We ran PET-MAD-S 1.6 (machine-learned potential) on ScInN2 (P2/m) and found that its shear modulus (VRH average) is 117.2 GPa, its Young's modulus (Voigt–Reuss–Hill average) is 292.4 GPa, its Poisson's ratio (Voigt–Reuss–Hill average) is 0.248, its longitudinal wave speed c_L in a polycrystal is 7.311 km s⁻¹, its transverse acoustic velocity v_T in polycrystalline form is 4.235 km s⁻¹ and its elastic Debye temperature θ_D is 612.4 K.